PET-OMAD-S (machine-learned potential) gives CsCl-type RhIn (ε_biax = +3% in the (001) plane) a strain energy of 11.15 meV/atom and an avg. in-plane stress (+ = tension) of 4.431 GPa.
rVV10 gives CCl3F3Ge (space group C2/m, #12) (uniaxial strain ∥ [100]: +1%) a strain energy of 0.098 meV/atom and a uniaxial stress (+ tensile, − compressive) of 0.159 GPa.
DFT-PBEsol predicts that Ca4Mg4Si3Ge (space group I4mm) (+1% biaxial strain in the (001) plane) has a strain energy of 1.282 meV/atom and an avg. in-plane stress (+ = tension) of 0.942 GPa.
MACE-MPA-0 (machine-learned potential) predicts that CaMn2P2 (space group I4/mmm) (-0.5% biaxial strain in the (001) plane) has a strain energy of 0.522 meV/atom and an avg. in-plane stress (+ = tension) of -1.133 GPa.
hybrid DFT (HSE06) predicts that tin (Sn) (space group Cmcm, #63) (ε_biax = +1.5% in the (001) plane) has a strain energy of 4.610 meV/atom and an avg. in-plane stress (+ = tension) of 1.271 GPa.
DFT (r2SCAN) predicts that Cd2Hg4S3Se3 (space group Cm, #8) (ε_biax = -2.4% in the (100) plane) has a strain energy of 4.318 meV/atom and an avg. in-plane stress (+ = tension) of -1.022 GPa.
SCAN+rVV10 predicts that tetradymite-type Sb2SeTe2 (ε_biax = -2% in the (11-20) plane) has a strain energy of 5.769 meV/atom and an avg. in-plane stress (+ = tension) of -1.524 GPa.
BEEF-vdW gives GaBPAs (space group R3m, #160) (ε_biax = -1.2% in the (0001) plane) a strain energy of 3.526 meV/atom and an avg. in-plane stress (+ = tension) of -2.734 GPa.
PBEsol+D3(BJ) predicts that β-magnesium silicide ([111] axis strained by +2.4%, remaining dimensions unchanged) has a strain energy of 4.983 meV/atom and a uniaxial stress (+ tensile, − compressive) of 2.868 GPa.
vdW-DF2 predicts that antifluorite magnesium germanide (space group Fm-3m, #225) (ε_biax = +2% in the (111) plane) has a strain energy of 5.467 meV/atom and an avg. in-plane stress (+ = tension) of 1.876 GPa.
DFT-PBEsol gives scheelite-type calcium tungstate ([001] axis strained by +3%, remaining dimensions unchanged) a strain energy of 3.435 meV/atom and a uniaxial stress (+ tensile, − compressive) of 3.492 GPa.
PET-MAD-S 1.6 (machine-learned potential) gives Cr5B3 (space group I4/mcm) (+1.5% biaxial strain in the (001) plane) a strain energy of 6.336 meV/atom and an avg. in-plane stress (+ = tension) of 7.372 GPa.
DFT-PBEsol gives ordered Ba0.25Sr0.75PtTe (space group C2/m, #12) ([010] axis strained by +1%, remaining dimensions unchanged) a strain energy of 1.141 meV/atom and a uniaxial stress (+ tensile, − compressive) of 1.396 GPa.
PET-OMat-S (machine-learned potential) predicts that V2PdCu (space group P4/mmm, #123) (+3% [001]/[110] shear strain) has a strain energy of 3.950 meV/atom and a σ_shear of 3.155 GPa.
MS2 gives Ba2HfGeO6 (space group P4/mmm, #123) (uniaxial strain ∥ [100]: +2%) a strain energy of 3.940 meV/atom and a uniaxial stress (+ tensile, − compressive) of 4.966 GPa.
DFT (r2SCAN) predicts that Sn2Ge5Te7 (space group R-3m, #166) (uniaxial strain ∥ [0001]: +1%) has a strain energy of 0.515 meV/atom and a uniaxial stress (+ tensile, − compressive) of 0.676 GPa.
DFT (r2SCAN) predicts that Ge6Se5Te (space group C2/m) (+0.5% uniaxial strain along [010]) has a strain energy of 0.126 meV/atom and a uniaxial stress (+ tensile, − compressive) of 0.393 GPa.
revTPSS predicts that LaCN2Cl (space group P21/m, #11) (ε_biax = -1.2% in the (001) plane) has a strain energy of 3.118 meV/atom and an avg. in-plane stress (+ = tension) of -2.483 GPa.
DFT-PBEsol gives ordered BeZnS0.5Te1.5 (space group R3m, #160) (+2.25% [11-20]/[0001] shear strain) a strain energy of 1.035 meV/atom and a σ_shear of 0.646 GPa.
r²SCAN+rVV10 gives SnSb2Te4 (space group R-3m, #166) (uniaxial strain ∥ [1-100]: -1.5%) a strain energy of 1.316 meV/atom and a uniaxial stress (+ tensile, − compressive) of -0.845 GPa.
SCAN+rVV10 gives NaAuC2 (space group P4/mmm) (+2% biaxial strain in the (001) plane, other dimensions held) a strain energy of 3.127 meV/atom and an avg. in-plane stress (+ = tension) of 1.293 GPa.
PET-OMat-S (machine-learned potential) gives Fe2Pt2Ni3 (space group Cmmm, #65) (uniaxial strain ∥ [100]: -0.5%) a strain energy of 0.232 meV/atom and a uniaxial stress (+ tensile, − compressive) of -1.154 GPa.
PET-OMat-S (machine-learned potential) predicts that Pd2CuIn (space group P4/mmm) (+2% biaxial strain in the (110) plane, other dimensions held) has a strain energy of 11.24 meV/atom and an avg. in-plane stress (+ = tension) of 5.440 GPa.
PET-OMAD-S (machine-learned potential) predicts that a free-standing 2D crystal of molybdenum ditelluride (MoTe2) (biaxially strained in plane by +3.2%) has a strain energy of 20.86 meV/atom and an avg. in-plane σ_2D (tension > 0) of 2.678 N/m.
PET-OMat-S+D3(BJ) (machine-learned potential) predicts that ordered Ga0.5Al0.5As (space group P-4m2, #115) (+3.6% [100]/[001] shear strain) has a strain energy of 4.877 meV/atom and a σ_shear of 1.895 GPa.
CHGNet 0.3.0 (machine-learned potential) gives Ta4RhFe3 (space group P4/mmm) (+1.5% shear strain between [100] and [001]) a strain energy of 0.267 meV/atom and a σ_shear of 0.467 GPa.
PET-OMat-S (machine-learned potential) predicts that In7GaP2As6 (space group Pmm2) (+1% biaxial strain in the (001) plane) has a strain energy of 1.289 meV/atom and an avg. in-plane stress (+ = tension) of 0.730 GPa.
PET-OMAD-S (machine-learned potential) predicts that K3Mg2F7 (space group I4/mmm, #139) (ε_biax = -1% in the (001) plane) has a strain energy of 1.115 meV/atom and an avg. in-plane stress (+ = tension) of -1.313 GPa.
PET-OMAD-S (machine-learned potential) gives Ag5Au2 (space group C2/m, #12) (ε_biax = +2% in the (100) plane) a strain energy of 5.883 meV/atom and an avg. in-plane stress (+ = tension) of 2.827 GPa.
BEEF-vdW predicts that stannite Cu2CdSnTe4 (ε_biax = -1.2% in the (110) plane) has a strain energy of 2.070 meV/atom and an avg. in-plane stress (+ = tension) of -0.839 GPa.
rev-vdW-DF2 gives In2Ga4Te5Se (space group Cm, #8) (+3% biaxial strain parallel to (010), zero out-of-plane strain) a strain energy of 7.794 meV/atom and an avg. in-plane stress (+ = tension) of 1.285 GPa.
PET-OMAD-S (machine-learned potential) predicts that Sc5Ge3 (space group P63/mcm, #193) (+3% biaxial strain parallel to (0001), zero out-of-plane strain) has a strain energy of 24.11 meV/atom and an avg. in-plane stress (+ = tension) of 6.111 GPa.